Computed values

crystal  symmetry  theory  E_form [eV/atom]  measured
Ti5VIr4  Pmma  r²SCAN  -0.77  -
orthorhombic Ba2Pd2Zn  #71  r²SCAN  -0.52  -
orthorhombic LiMg2HgF8  #65  r²SCAN  -2.82  -
Mg6Zn5Al  Cmmm  r²SCAN  -0.04  -
FrP3O8  P-3  r²SCAN  -2.24  -
monoclinic Cs4PdP2Se8  #14  r2SCAN+rVV10  -0.90  -
orthorhombic Ag2MgF4  #65  r²SCAN  -2.25  -
orthorhombic NbVMo6  #38  r²SCAN  -0.08  -
NdRuSi2  P21/m  r²SCAN  -0.90  -
tetragonal Ca2PdPt3Ge4  #115  r²SCAN  -0.82  -
orthorhombic Ba4Fe3S6F4  #62  r²SCAN  -2.33  -
monoclinic Rb3ThNp2S6  #12  r2SCAN+rVV10  -1.93  -
hexagonal Hf4AlC2N  #194  r²SCAN  -1.16  -
cubic CeAgCd2  #225  r²SCAN  -0.23  -
tetragonal Sc3Rh5Si2  #127  r²SCAN  -1.07  -
monoclinic Na2TbPuTe4  #10  r2SCAN+rVV10  -1.47  -
hexagonal Mg2Rh12B7  #174  r²SCAN  -0.37  -
Cs3Ho3NpS8  R-3m  r2SCAN+rVV10  -2.12  -
rhombohedral Li3Sc3TcO8  #166  r²SCAN  -2.88  -
trigonal titanium dioxide  #152  r²SCAN  -3.19  TiO2 (phase not stated): formation enthalpy -944 kJ/mol, or -3.261 eV/atom (298 K)
rhombohedral Eu3MnO6  #148  r2SCAN+U  -2.92  -
monoclinic CuN4H12I4  #12  r2SCAN+rVV10  -0.40  -
tetragonal TaGa2Al  #139  r²SCAN  -0.23  -
ErPt2Si2  I4/mmm  r²SCAN  -1.08  -